- Σ5 (310)[001] symmetric tilt grain boundary of Cu3Au-type Al3Sc with substitutional Co on Al sites, solute coverage 0.95 atoms/nm²: DFT (r2SCAN) (remark: not checked against measurements) E_seg at the most stable site vs. the same site type in bulk Al3Sc (negative if bound) -1.34 eV